Computed values

α-cristobalite SiO2(101) with 4.9 single silanols per nm², band of the antisymmetric Hf-Cl stretch of Cl bonded to Hf (mixed with the torsion of OH bonded to Si; one mode per cell) at the reacting site before the step O-HfCl3* + H → O-HfCl2* + HCl (earlier: HfCl4 binds at O-H and loses Cl as HCl), 1.6 nm² cell by rev-vdW-DF2 (remark: such values missed their lab check in r2SCAN+rVV10; less sure, as it couples to atoms that were held) → wave number (harmonic) 353 cm^-1